Computed values

When thermal ALD of Ni2Al3 on Al-terminated Ni2Al3(10-11) from Ni(iPr-dad)2, then Al(CH3)2Cl, then H2 (doses: 10 Pa for 2 s then 100 Pa for 10 s then 100 Pa for 10 s, with 5 s purges, iPr-dad: 1,4-diisopropyl-1,4-diazabutadiene) is calculated with a mean-field microkinetic model on rev-vdW-DF2 (worse than guessing on published processes) (remark: this model missed its lab check; the precursor already loosens a ligand as it lands; the model has no sink for the precursor's carbon, so any that stays limits growth; saturation is unsure, as dense layers rebuild the surface; no growth of Ni2Al3, with solid C favoured; that may be false, as this functional puts deposition too far uphill; the co-reactant alone keeps depositing its own metal), the net growth per cycle (GPC) of Al at 400 °C is 0.00 atoms/nm² and the net growth per cycle (GPC) of Ni at 400 °C is 0.00 atoms/nm².